First-principles data

Ag2AuCl8Np (P-1) by r²SCAN+U → field gradient Vzz (Au) -17.3 ×10²¹ V/m², field gradient's asymmetry (Au) 0.18, quadrupole coupling size (Au) 229 MHz, highest NQR line (Au) 115 MHz
Pt2Cu5 (C2/c) by r2SCAN → field gradient Vzz (Pt) 4.95 ×10²¹ V/m², field gradient's asymmetry (Pt) 0.92
La2Pd4AuSb3 (P-4m2) by r2SCAN → field gradient Vzz (La) -0.36 ×10²¹ V/m², quadrupole coupling size (La) 1.81 MHz, highest NQR line (La) 0.348 MHz, field gradient Vzz (Au) 16.0 ×10²¹ V/m², field gradient's asymmetry (Au) 0.00
AuIn6La (P4/mmm) by r2SCAN → field gradient Vzz (Au) 5.87 ×10²¹ V/m², field gradient's asymmetry (Au) 0.00
AgBr4HgTl (P21/m) by r²SCAN+rVV10 → field gradient Vzz (Hg) 32.9 ×10²¹ V/m², field gradient's asymmetry (Hg) 0.75
AuSe2Y (Ama2) by r2SCAN → field gradient Vzz (Au) -28.7 ×10²¹ V/m², field gradient's asymmetry (Au) 0.64, quadrupole coupling size (Au) 379 MHz, highest NQR line (Au) 202 MHz
AgAuPt2 (R-3m) by r2SCAN → field gradient Vzz (Pt) -6.15 ×10²¹ V/m², field gradient's asymmetry (Pt) 0.00, field gradient Vzz (Au) -2.09 ×10²¹ V/m², field gradient's asymmetry (Au) 0.00
CrIr2Mo (P4/mmm) by r2SCAN → field gradient Vzz (Mo) 0.36 ×10²¹ V/m², field gradient's asymmetry (Mo) 0.00, quadrupole coupling size (Mo) 0.191 MHz, highest NQR line (Mo) 0.057 MHz